First-principles data

the fourth transition state in the aqueous cleavage of the Si-O bond of Si(OH)2-O in the ring Si(OH)2O(SiH2O) (a cluster model of strained SiO2) by OH⁻ (3 further explicit waters, etchant at 1 mol/L, associative path; at this point: Si-O breaks) was studied in B3LYP-D4/C-PCM, where its Si-O distance (bond to the leaving group) equals 2.136 Å and its magnitude of the imaginary frequency equals 171 cm-1.
the second transition state in the aqueous cleavage of the Si-O bond of Si(OH)2-O in the ring Si(OH)2O(Si(OH)2O)3 (a cluster model of SiO2) by F⁻ (3 further explicit waters, etchant at 1 mol/L, associative path; at this point: Si-O breaks) was studied in B3LYP-D4/C-PCM, where its Si-O distance (bond to the leaving group) equals 2.406 Å and its magnitude of the imaginary frequency equals 105 cm-1.
Within B3LYP-D4/C-PCM, the third transition state in the aqueous cleavage of the Si-O bond of Si(OH)F2-OSiH3 (a cluster model of SiO2) by F⁻ with NH4⁺ (3 further explicit waters, etchant at 1 mol/L, its parts already together, associative path; at this point: 3 H transfers) is found to have a Si-O distance (bond to the leaving group) of 1.807 Å and a magnitude of the imaginary frequency of 512 cm-1.
the second transition state in the aqueous cleavage of the Si-O bond of Si(OH)2-O in the ring Si(OH)2O(Si(OH)2O)2 (a cluster model of strained SiO2) by acid hydrolysis with H3O⁺ (3 further explicit waters, etchant at 1 mol/L, associative path; at this point: H transfer) was studied in B3LYP-D4/C-PCM, where its Si-O distance (bond to the leaving group) equals 1.880 Å and its magnitude of the imaginary frequency equals 324 cm-1.
Within B3LYP-D4/C-PCM, the Si(OH)F$_2$–OSi(OH)$_3$ molecule in water (before any attack on the bond shown by the dash) is found to have a Si-O distance (bond to the leaving group) of 1.592 Å.
Within ωB97X-D3(BJ), gaseous Si(O)MeF (name: fluoro(methyl)oxosilicon) is found to have a Si-O distance of 1.508 Å, a Si-C distance of 1.841 Å, a Si-F distance of 1.588 Å, a C-Si-F angle of 107 degrees, a C-Si-O angle of 129 degrees and a F-Si-O angle of 124 degrees.
Within B3LYP-D4/C-PCM, the first intermediate in the aqueous cleavage of the Si-O bond of Si(OH)3-OSi(OH)3 (a cluster model of SiO2) by water (helped by acetic acid) (3 further explicit waters, etchant at 1 mol/L, associative path; at this point: adduct) is found to have a Si-O distance (bond to the leaving group) of 1.790 Å.
the intermediate in the aqueous cleavage of the Si-O bond of Si(OSi(OH)3)(OH)2-OSi(OH)3 (a cluster model of SiO2) by OH⁻ (3 further explicit waters, etchant at 1 mol/L, associative path; at this point: adduct) was studied in B3LYP-D4/C-PCM, where its Si-O distance (bond to the leaving group) equals 1.693 Å.
the first intermediate in the aqueous cleavage of the Si-O bond of SiF3-OSO2OH (a cluster model of SiO2 in sulfuric acid) by OH⁻ (3 further explicit waters, etchant at 1 mol/L, associative path; at this point: adduct) was studied in B3LYP-D4/C-PCM, where its Si-O distance (bond to the leaving group) equals 1.675 Å.
Within B3LYP-D4/C-PCM, the second intermediate in the aqueous cleavage of the Si-O bond of Si(OH)F2-OSiH3 (a cluster model of SiO2) by water (helped by acetic acid) (3 further explicit waters, etchant at 1 mol/L, associative path; at this point: adduct) is found to have a Si-O distance (bond to the leaving group) of 1.687 Å.
the reactant complex of the gas-phase reaction Al(CH3CH(CH3)O)(CH3)2 + SiCl(OSiH3)3 → Al(CH3)2Cl + Si(OSiH3)3(OCH(CH3)2) (singlet; second reactant: a molecular model of a chloride; surface modeled: silica) was studied in ωB97X-D3(BJ), where its Si-O distance (bond that the reaction forms) equals 1.82 Å and its Si-O Mayer bond order (bond that the reaction forms) equals 0.76.
Within B3LYP-D4/C-PCM, the first transition state in the aqueous cleavage of the Si-O bond of Si(OH)2F-OSiH3 (a cluster model of SiO2) by HF with acetic acid (3 further explicit waters, etchant at 1 mol/L, its parts already together, associative path; at this point: Si-F forms) is found to have a Si-O distance (bond to the leaving group) of 1.618 Å, a magnitude of the imaginary frequency of 135 cm-1, a Si-F distance (forming bond) of 2.378 Å and an angle between the forming bond and the bond to the leaving group of 80 degrees.
Within B3LYP-D4/C-PCM, the first transition state in the aqueous cleavage of the Si-O bond of Si(OH)3-OGa(OH)2(H2O) (a cluster model of a silicate of Ga) by H3PO4 (3 further explicit waters, etchant at 1 mol/L, associative path; at this point: Si-O forms and 2 H transfers) is found to have a Si-O distance (bond to the leaving group) of 1.687 Å, a magnitude of the imaginary frequency of 483 cm-1, a Si-O distance (forming bond) of 1.867 Å and an angle between the forming bond and the bond to the leaving group of 91 degrees.
Within B3LYP-D4/C-PCM, the Si(OSiH$_3$)$_2$(NH$_2$)–OSiH$_3$ molecule in water (before any attack on the bond shown by the dash) is found to have a Si-O distance (bond to the leaving group) of 1.636 Å.
Within B3LYP-D4/C-PCM, the second transition state in the aqueous cleavage of the Si-O bond of SiF3-OB(OH)3⁻ (a cluster model of borosilicate glass) by H3PO4 (3 further explicit waters, etchant at 1 mol/L, associative path; at this point: H transfer) is found to have a Si-O distance (bond to the leaving group) of 1.741 Å and a magnitude of the imaginary frequency of 239 cm-1.
Within B3LYP-D4/C-PCM, the first intermediate in the aqueous cleavage of the Si-O bond of Si(OH)2F-OSi(OH)3 (a cluster model of SiO2) by H2F3⁻ (3 further explicit waters, etchant at 1 mol/L, associative path; at this point: adduct) is found to have a Si-O distance (bond to the leaving group) of 1.663 Å.